First-principles data

Crystal; Space group; System; Method; Remark; Result
CH₃CHOH adsorbed on the Pt(111) surface; -; -; RPBE//rev-vdW-DF2; the same calculation in rev-vdW-DF2 missed its lab check; formation energy referenced to gas-phase CH₄, H₂O and H₂ 2.23 eV
hydroxylated m-HfO₂(001) at a bridging OH coverage of 7.6 nm⁻²; -; "surface Hf atom (bonded to 6 O; 1.6 Å below the adsorbate-free surface's top heavy atom) beside the adsorbed product of the step O-H* + (O)2Hf(NMe2)2* → (O)3Hf(NMe2)* + HNMe2 (earlier: Hf(NMe2)4 binds at O-H and loses NMe2 as HNMe2, then the grafted group loses NMe2 as HNMe2 to another O-H), adsorbed at a surface density of 0.95 × 10¹⁴ per cm²"; PBEsol ΔSCF on r2SCAN+rVV10 geometries; "its lab check passed, but had no case like this; the product may have lower forms; less sure for a transition metal in a compound"; Hf 4f7/2 binding energy shift relative to the substrate peak 0.01 eV
monoclinic zirconia; P2₁/c; O monovacancy complexed with Nb substituting for Zr (V_O–Nb_Zr), charge 0, spin 1/2, on the O site with 4 Zr at a mean 2.21 Å, about C1 symmetry, nucleus: Zr with 7 O at 2.05 to 2.27 Å, 3.57 Å from the atom with the most spin; HSE06; "hardly checked against measurements for such a metal; the isotropic part is numerically unsure by about 3 MHz; the isotropic part lacks core polarization"; ⁹¹Zr Fermi contact term A_iso -5.15 MHz
amorphous HfO₂ layer between (001)-oriented Ti₃AlC electrodes; -; "O atom (bonded to 1 Ti at 1.98 Å and 2 Hf at 2.02 to 2.06 Å; 4.1 Å from the defect's centre; 2.0 Å into the amorphous HfO2 from the electrode's outer plane) at O on C's site (2.0 Å into the electrode from the electrode's outer plane) in a stack"; LAK ΔSCF on r2SCAN geometries; "atoms' shifts narrowly missed their lab check; one small model of the interface; the stack's own moments are left out"; O 1s core-level shift relative to the same atom in the defect-free structure 0.07 eV
Si0.5Ge0.5(100)-(2×1), with one Cl on each dimer atom; -; "etch step (*Si)GeCl3 → *SiCl + GeCl2(g) (GeCl2 leaving; once the site has reacted with 2 Cl2), at the Ge that starts bonded to Cl at 2.18, Cl at 2.18, Cl at 2.20, Cl at 2.77 and Si at 2.53 Å, whose 2.18 Å bond breaks, whose 2.53 Å bond breaks, 1.22 nm² cell"; HSE06-D3(BJ)//r2SCAN+rVV10; "includes the strain of a crowded layer; its k-points omit Γ, so the gap may be too wide; may include the relief of strain in an etched pit; one random arrangement of the alloy; other bonds change too"; "computed electronic band gap of the thin slab model at the end of the step, including surface states, with any evolved gas removed 1.91 eV; highest occupied orbital energy ε_HOMO of the slab relative to E_vac (post-step, any volatile product removed) -6.56 eV; vacuum-referenced energy of the slab's lowest unoccupied state after reaction and desorption of any volatile product -4.65 eV"
zinc-blende ZnS; F-43m; Te substituting for S (Te_S), μi = μi(pure element) for every species; HSE06; not checked against measurements; "midgap formation energy 1.37 eV; energetically most favorable charge state, Fermi level halfway between VBM and CBM 0.00 e; ΔEf(q = +1) with the Fermi energy at the VBM 1.31 eV; ΔEf(q = 0) with the Fermi energy at the VBM 1.37 eV"
O vacancy complexed with added hydrogen near the interface of a SiO₂ film with its Si(001) substrate; -; 5.3 Å deep in a-SiO₂, measured from interface 1; r2SCAN; "one site in one model; one charge is only metastable; the same calculation in HSE06 missed its lab check"; trap energy ET − EV for the 0/-1 transition, referenced to the Si valence band 1.17 eV
a single Ta adatom on Cu(110) under 3% of biaxial tension; -; -; PBEsol; "the same calculation in r2SCAN+rVV10 missed its lab check on metal adatoms; the adatom is metastable, as it's lower once it enters or rearranges the surface"; adatom binding energy relative to the free atom (negative = bound) -5.991 eV
in-diffusion of F at N-terminated ε-TaN(10-11); -; most weakly bound F adatom at a coverage of 4.8 atoms/nm² (4 per cell), the rest remaining adsorbed, from its most stable surface site to its most stable subsurface site within 2.15 Å of the surface; r2SCAN+rVV10 + harmonic transition-state theory on rescaled rev-vdW-DF2 geometries and vibrations; "not checked against measurements; the saddle leads to a state with a displaced host atom"; "log10 k (k in s⁻¹) at 200 °C -37.0; log10 k (k in s⁻¹) at 300 °C -28.2; log10 k (k in s⁻¹) at 400 °C -22.1"
adsorbate-free anatase TiO₂(001); -; "etch step *TiCl2 + HCl(g) → *TiCl2-Cl + H (on 1 O) (HCl splitting its H-Cl bond; once the site has reacted with 2 HCl), cell area 1.28 nm²"; transition-state theory on RPBE//r2SCAN+rVV10; "not checked against measurements; the reference surface relaxed to a lower form; the surface is metastable, as it has a lower form"; "log10 of the rate in s⁻¹ at which a free site reacts over the barrier with the gas at 1 Torr, 25 °C -1.5; log10 of the rate in s⁻¹ at which a free site reacts over the barrier with the gas at 1 Torr, 250 °C 0.2; log10 of the rate in s⁻¹ at which a free site reacts over the barrier with the gas at 1 Torr, 600 °C 1.3"
reconstructed F-terminated a-Al₂O₃ surface; -; one impact of a neutral 15 eV Ar atom, normal incidence, impact parameters 1.32 Å to F (0.7 Å above the surface) and 1.45 Å to Al (0.5 Å below), slab at 0 K, depth measured from the topmost host atom, positive inward; r2SCAN molecular dynamics; "one trajectory, not a mean; a learned potential made the glass"; kinetic energy of the substrate at t = 232.2 fs 4.48 eV
Ta2AlC; P63/mmc; interstitial Ti; optB86b-vdW on r2SCAN geometries; "not checked against measurements; a lower, disordered structure isn't counted; a lower resting form isn't counted; it pushes an atom of Al off its site"; heat of solution of Ti from bulk titanium 2.38 eV